tetragonal AlLiRb₂F₆ [I4/mmm, #139] by r²SCAN => ε_inf 2.11, frequency of the softest optical mode at the Brillouin-zone center -53 cm^-1, highest Γ-point phonon frequency including LO–TO splitting 642 cm^-1